Calculations on Mo3Co2NiSi3 (space group P3m1) with GGA-PBEsol yield a lowest optical-branch frequency at the BZ center (negative for an imaginary mode) of 61.17 1/cm.